First-principles data

A neutral O vacancy in Fe2O2(TeO3) (P21/c) (site 4e at 0.23 0.11 0.69, O-rich) was studied in r²SCAN+U, where its variation of the total magnetic moment equals 0.0 μ_B.

Within DFT-r2SCAN, a C16 copper dialuminide(100) slab (a half-occupied layer of Cu termination above Al) is found to have a work function Φ of 4.33 eV.

Within r²SCAN+rVV10, a chemically disordered alloy of As2S1.875O1.125 (P2_1/c) (remark: The cell didn't keep the structure that is given, since its atoms moved up to 1.7 Å from their sites and it was strained by 7%, so its values are those of a distorted form) is found to have an E_mix of 71.1 meV per atom, an interaction parameter of mixing Ω_mix of 0.506 eV per shared site, a mass per unit volume of 3.29 g/cm³ and a relative volume deviation from Vegard's law of 12.8 %.

Within r²SCAN with HSE06 band edges, a Cu_Mg center in tetragonal Cu2MgTiS4 (I-42m) (in the growth regime where the defect forms most readily) (remark: further charges may be stable) is found to have a formation energy at the VBM for charge state -1 of 0.80 eV.